Computed values

crystal	space group	case	method	remark	result
gaseous NbEtF4	-	name: ethyltetrafluoroniobium	PBE0-D3(BJ)//ωB97X-D3(BJ)	not checked against measurements	vertical ionisation energy (VIE) 10.60 eV; adiabatic ionisation energy 9.21 eV; vertical electron affinity 0.90 eV; adiabatic electron affinity (AEA) 1.56 eV; anion vertical detachment energy 2.10 eV
GaN(10-10), with one OH on each top Ga and one H on each top N	-	band of the bend of NH bonded to three Ga (the higher in wavenumber of 2 such; 10 modes per cell), 1.0 nm² cell	PBEsol	not checked against measurements	IR intensity per cell with the field normal to the surface 63 km/mol
interstitial N at the Σ3 (112)[1-10] symmetric tilt grain boundary in L12 Al3Sc	-	most stable interstitial site, one solute atom per 1.64 nm²	r2SCAN	not checked against measurements	segregation energy referenced to an interstitial site in bulk Al₃Sc (negative values favor segregation) -0.98 eV
Cl-terminated Si(001)-(2×1)	-	reaction SiH4(g) + Cl* → SiH3* + HCl(g) (exchange with a surface group; the two bonds swap partners) at a surface Si atom, 2.36 nm² cell	ωB97M-V//r2SCAN+rVV10	not checked against measurements; includes a rearrangement after desorption; other bonds change too	energy of desorption of the gaseous product -0.06 eV
a-SiO₂ surface with OH coverage of 4.1 nm⁻²	-	etch step (*O)2SiF2 + HBr(g) → (*O)SiBrF2 + *OH (HBr breaking the Si-O back bond; once the site has reacted with 1 HF), at the Si that starts bonded to F at 1.57, F at 1.58, O at 1.60 and O at 1.61 Å, whose 1.61 Å bond breaks, 1.45 nm² cell	HSE06-D3(BJ)//r2SCAN+rVV10	not checked against measurements; one patch of a glass that a learned potential made; one site of one small amorphous model; the surface is metastable, as it has a lower form	energy change on adsorption of the intact reactant (negative if bound) -0.47 eV; E_rxn (product minus isolated reactants) 0.01 eV; E(product) − E(separated reactants) at the best site found -0.06 eV
amorphous InGaZnO4 (cooled at 3 K/ps)	-	O atom (bonded to 1 In, 1 Ga and 1 Zn; 3.19 Å from the defect) at an O vacancy holding one H (charge -1; as H on metal; the missing O was bonded to 3 In; nearest metals In at 1.9 Å, In at 1.9 Å, In at 2.0 Å, Zn at 2.9 Å and Ga at 3.5 Å)	LAK on r2SCAN geometries	such values missed their lab check; a learned potential made the glass; metals trap two of the electrons, and in HSE06 such forms are almost never as stable as charge +1; includes a lasting rearrangement of the glass	NQCC C_Q for ¹⁷O 4.31 MHz
ZrO₂:Tb (Pca2₁, 6.25% cation-site substitution, 1.56% of O sites vacant for charge balance)	-	stress-free, one quasi-random Zr30Tb2O63 cell	HSE06	not checked against measurements	isotropic aggregate bulk modulus, (K_V + K_R)/2 208 GPa; shear modulus G (VRH) 98 GPa
the reaction cyclo[CH(SiH3)CHCHCHCH]* → (Cp)* + SiH3* on Si/Ti-terminated C54-TiSi2(131) (axes a < b < c)	-	-	rev-vdW-DF2	not checked against measurements	ΔE_r (each adsorbed species calculated separately) -1.24 eV
O vacancy close to the o-Hf₀.₅Zr₀.₅O₂(100)/a-SiO₂ heterointerface	-	3.0 Å into the amorphous SiO2 from interface 1, at a site bonded to 2 Si	HISS	one site in one model; shallow levels aren't counted	favored charge state at E_F = E_V of orthorhombic Hf₀.₅Zr₀.₅O₂ 2 e; q_stable at E_F = E_CBM of orthorhombic Hf₀.₅Zr₀.₅O₂ 0.00 e
tetragonal (P42/nmc) ZrO2 with Al on 12.5% of the cation sites and compensating vacancies on 3.12% of the O sites	-	stress-free, one quasi-random Zr28Al4O62 cell	PBEsol	not checked against measurements; the tetragonal cell is distorted, and is tetragonal only on average	smallest pseudocubic lattice constant 5.039 Å; middle pseudocubic lattice parameter 5.069 Å; longest pseudocubic lattice parameter 5.141 Å
gas-phase dissociation MoOCl(OEt) → MoCl(OEt) + O	-	-	PBE0-D3(BJ)//ωB97X-D3(BJ)	not checked against measurements	bond strength (BDE, 0 K) 6.51 eV
Sr-site-substituted SrTiO₃ in the perovskite structure (1 Ba per 4 f.u.)	-	(001) film at +3% biaxial strain, space group Pm, pseudocubic axes a ≤ b, single domain at 0 K and fixed strain	LDA	the same calculation in r2SCAN+rVV10 missed its lab check; for one orientation of the dopants; the cell is polar, so this may be a frozen ferroelectric's response; omits the quantum motion that keeps real SrTiO3 non-polar	average static permittivity ⟨ε_s⟩ 51.8; static out-of-plane permittivity 61.1; ε_a(0) 45.2; static κ along the b axis 49.0; c-axis static κ 61.1
[CdCl₃(OH)]²⁻ in aqueous solution	-	tetrahedral, singlet	B3LYP-D4/C-PCM with no outer waters	-	maximum harmonic vibrational wavenumber 3799 cm⁻¹
solution-phase reaction H₂O₂ + SiH(OH)(SiH₃)(SnH₃) → H₂O + Si(OH)₂(SiH₃)(SnH₃) (solvent: water)	-	undissociated molecules at 1 mol/L in pure water, no explicit solvent	LC-ωPBE-D3(BJ)/SMD//B3LYP-D4	checked against only a few measurements	ΔG of reaction (25 °C) -431.8 kJ mol⁻¹
PbCdLi₂	F-43m	r2SCAN structure	PBEsol + Boltzmann transport with a constant mean free path	the same calculation in r2SCAN missed its lab check; the lattice has imaginary phonons at 295 K in one or more functionals	effective carrier density derived from the magnitude of the averaged Hall coefficient at 295 K 0.790 ×10²² cm⁻³; Hall mobility per nanometre of carrier mean free path (T = 295 K) 2.29 cm2/V·s
surface reaction COH_ads → OH_ads + C_ads at the Al-terminated (110) surface of Al₃Ti	-	-	rev-vdW-DF2	this method missed its lab check	intrinsic activation energy of the surface step, from the adsorbed reactant 0.38 eV